DFT results

* dysprosium chromate (space group I4$_1$/amd): DFT (PBE) crystallographic density D$_x$ 5.73 g/cc, energy above the convex hull of competing phases -43 meV atom⁻¹, total density of states (TDOS) at E$_F$ 0.76 per eV per atom
* Fe$_3$Ni (space group R$\bar{3}$m): DFT (r2SCAN) crystallographic density D$_x$ 8.16 g/cc, energy above the convex hull of competing phases 20 meV atom⁻¹, cohesive energy 4.71 eV/atom, total density of states (TDOS) at E$_F$ 0.52 per eV per atom
* Ru2MoSb (space group I4/mmm), no spin: DFT (r2SCAN) crystallographic density D$_x$ 11.25 g/cc, cohesive energy 5.06 eV/atom, total density of states (TDOS) at E$_F$ 1.476 per eV per atom
* BeGaBS$_4$ (space group I$\bar{4}$): DFT (r2SCAN) crystallographic density D$_x$ 3.05 g/cc, energy above the convex hull of competing phases 16 meV atom⁻¹, cohesive energy 4.33 eV/atom
* K$_2$SnSe$_3$ (space group P$\bar{1}$): r2SCAN+rVV10 crystallographic density D$_x$ 3.69 g/cc, energy above the convex hull of competing phases 8 meV atom⁻¹, cohesive energy 3.28 eV/atom [observed: density = 3.53 g/cm³ (triclinic, single crystal, calculated from X-ray cell)]
* Ti$_2$V$_3$Ga (space group P6$_3$/mmc): DFT (r2SCAN) crystallographic density D$_x$ 5.94 g/cc, energy above the convex hull of competing phases 68 meV atom⁻¹, cohesive energy 4.53 eV/atom, total density of states (TDOS) at E$_F$ 1.29 per eV per atom
* K2PdAs2 (space group Cmcm): DFT (PBE) crystallographic density D$_x$ 3.80 g/cc, energy above the convex hull of competing phases -98 meV atom⁻¹, cohesive energy 2.80 eV/atom
* ZnAl$_3$ZrN$_5$ (space group R3m): DFT (r2SCAN) crystallographic density D$_x$ 4.58 g/cc, energy above the convex hull of competing phases 25 meV atom⁻¹, cohesive energy 5.59 eV/atom
* Sr$_3$Mn$_4$Si$_2$As$_2$ (space group I4/mmm): DFT (r2SCAN) crystallographic density D$_x$ 4.57 g/cc, energy above the convex hull of competing phases 138 meV atom⁻¹, cohesive energy 3.69 eV/atom, total density of states (TDOS) at E$_F$ 0.02 per eV per atom
* Cu$_2$MnFeS$_4$ (space group I$\bar{4}$2m): DFT (r2SCAN) crystallographic density D$_x$ 4.09 g/cc, cohesive energy 4.04 eV/atom, total density of states (TDOS) at E$_F$ 0.326 per eV per atom
* BaSrI$_3$ (space group Cmc2$_1$): r2SCAN+rVV10 crystallographic density D$_x$ 4.74 g/cc, cohesive energy 3.51 eV/atom
* Na2ZnS2 (space group Ibam): DFT (PBE) crystallographic density D$_x$ 2.70 g/cc, energy above the convex hull of competing phases 7 meV atom⁻¹, cohesive energy 2.87 eV/atom
* Ti$_2$AuC (space group P6$_3$/mmc): DFT (r2SCAN) crystallographic density D$_x$ 9.14 g/cc, cohesive energy 5.83 eV/atom, total density of states (TDOS) at E$_F$ 0.83 per eV per atom
* NaMo$_2$F$_7$ (space group Fm$\bar{3}$m): r2SCAN+U crystallographic density D$_x$ 4.19 g/cc, energy above the convex hull of competing phases 360 meV atom⁻¹
* LuZnSi (space group I$\bar{4}$m2): DFT (r2SCAN) crystallographic density D$_x$ 8.03 g/cc, energy above the convex hull of competing phases 50 meV atom⁻¹, cohesive energy 4.07 eV/atom, total density of states (TDOS) at E$_F$ 0.38 per eV per atom
* Li2S2 (space group Pnnm): DFT (r2SCAN) crystallographic density D$_x$ 1.74 g/cc, energy above the convex hull of competing phases 96 meV atom⁻¹, cohesive energy 3.30 eV/atom